{"formula": "Sr2FeTaO6", "sg": "P4/mmm", "xc": "SCAN", "magnetic moment [μB/atom]": 0.47}
{"formula": "zinc-blende beryllium sulfide", "sg": "F-43m", "xc": "GW (G0W0@PBE)", "calculated minimum direct energy gap [eV]": 7.271}
{"formula": "SnBiSbTe4", "sg": "R3m", "xc": "rSCAN", "remark": "doubtful: it includes the strain energy of another functional's geometry", "enthalpy of formation [eV/atom]": -0.21}
{"formula": "Hg2SnSe4", "sg": "I-4", "case": "-2% equibiaxial strain in (001)", "xc": "MACE-MPA-0+D3(BJ) (machine-learned potential)", "strain energy Es [meV atom⁻¹]": 3.321, "mean biaxial stress (tension positive) [GPa]": -0.962}
{"formula": "Ni3Cu3Al2", "sg": "R-3m", "xc": "PBE", "enthalpy of formation [eV/atom]": -0.29}
{"formula": "ordered Sn0.125Si0.875C", "sg": "Pm", "xc": "HSE06@PBE", "calculated E_gap [eV]": 2.42}
{"formula": "RuCoNiAl6", "sg": "P3m1", "xc": "MACE-MPA-0 (machine-learned potential)", "bulk modulus B [GPa]": 109}
{"formula": "Ti3MoSi3Ge", "sg": "Pm", "xc": "PET-OMat-S (machine-learned potential)", "average volume per atom [Å³ per atom]": 15.1}